DFT results

| Compound | Case | Method | Remark | d_min(W–F) [Å] | Longest W-F bond distance [Å] | Distance from adsorbate W to the bonded surface N atom [Å] | Vertical distance above the highest heavy atom of the adsorbate-free surface [Å] |
|---|---|---|---|---|---|---|---|
| AlN(10-10), with one NH2 on each top Al and one H on each top N | W atom (bonded to 6 F, and to N of the surface) of intact adsorbed WF6, coverage 1.08 per nm² | r²SCAN+rVV10 | at best metastable, as a reacted form is lower; a bond of the surface opens | 1.87 | 2.02 | 1.95 | 1.7 |